DFT results

Within PET-OMat-S (machine-learned potential), Sn3Ge2C (Imm2) (remark: without LO-TO splitting) is found to have an ω_max(Γ) of 581 cm^-1.

Li2NbSe2 (P-4m2) was studied in SevenNet-0 (machine-learned potential) (remark: without LO-TO splitting), where its ω_max(Γ) equals 413 cm^-1.

CsCl-type AuLi (Pm-3m) was studied in rVV10 (remark: without LO-TO splitting), where its ω_max(Γ) equals 306 cm^-1.

BiTeCl (P63mc) (+2% biaxial strain in the (0001) plane) was studied in revPBE+D3(BJ) (remark: without LO-TO splitting), where its ω_max(Γ) equals 198 cm^-1.

Within BLYP, MnZn (Pm-3m) (remark: without LO-TO splitting) is found to have an ω_max(Γ) of 197 cm^-1.

Within rev-vdW-DF2, PbSiAs2 (R3m) (remark: without LO-TO splitting) is found to have an ω_max(Γ) of 418 cm^-1.

Within SevenNet-0 (machine-learned potential), Hf4NbC5 (R-3m) (remark: without LO-TO splitting) is found to have an ω_max(Γ) of 650 cm^-1.

SrHfO3 (R3m) (at 10 GPa) was studied in PBEsol (remark: without LO-TO splitting), where its ω_max(Γ) equals 672 cm^-1.

Within PBEsol, In3GaPSb3 (Pmm2) (+2.25% biaxial strain in the (001) plane, other dimensions held) (remark: without LO-TO splitting) is found to have an ω_max(Γ) of 261 cm^-1.

Within PET-OMAD-S (machine-learned potential), CdInS2Br (C2/m) (remark: without LO-TO splitting) is found to have an ω_max(Γ) of 277 cm^-1.

Sc4Y3N7 (C2/m) was studied in PBEsol (remark: without LO-TO splitting), where its ω_max(Γ) equals 609 cm^-1.

Within SevenNet-0 (machine-learned potential), TaWRh3Co3 (P-4m2) (remark: without LO-TO splitting) is found to have an ω_max(Γ) of 199 cm^-1.

rock salt TiN (Fm-3m) (at 9 GPa) was studied in MEAM (force field) (remark: without LO-TO splitting), where its ω_max(Γ) equals 490 cm^-1.

SnSi7 (P-43m) was studied in r2SCAN (remark: without LO-TO splitting), where its ω_max(Γ) equals 487 cm^-1.

YSc4InN6 (Cm) was studied in PET-OMat-S (machine-learned potential) (remark: without LO-TO splitting), where its ω_max(Γ) equals 620 cm^-1.

Within Tersoff (force field), GeSi5 (Imm2) (at 4 GPa) (remark: without LO-TO splitting) is found to have an ω_max(Γ) of 560 cm^-1.

Li2ClF (P4/mmm) (-1.5% uniaxial strain along [100]) was studied in PET-OMAD-S (machine-learned potential) (remark: without LO-TO splitting), where its ω_max(Γ) equals 495 cm^-1.

Ba2GaTaO6 (P4/mmm) was studied in PBE (remark: without LO-TO splitting), where its ω_max(Γ) equals 680 cm^-1.

HfWN2 (P3m1) was studied in PET-OMat-S (machine-learned potential) (remark: without LO-TO splitting), where its ω_max(Γ) equals 569 cm^-1.

YSc2In2N5 (Immm) (+0.8% biaxial strain in the (001) plane) was studied in PBE (remark: without LO-TO splitting), where its ω_max(Γ) equals 567 cm^-1.

Within vdW-DF-C09, CsKCdSe2 (P-4m2) (remark: without LO-TO splitting) is found to have an ω_max(Γ) of 151 cm^-1.

Within MACE-MPA-0 (machine-learned potential), Y2AgO4 (I4/mmm) (remark: without LO-TO splitting) is found to have an ω_max(Γ) of 664 cm^-1.

Within PET-OMat-S (machine-learned potential), SrPtAs (P63/mmc) (-3.6% uniaxial strain along [1-100], other dimensions held) (remark: without LO-TO splitting) is found to have an ω_max(Γ) of 231 cm^-1.

NaGe2 (P-3m1) was studied in PET-OMat-S (machine-learned potential) (remark: without LO-TO splitting), where its ω_max(Γ) equals 238 cm^-1.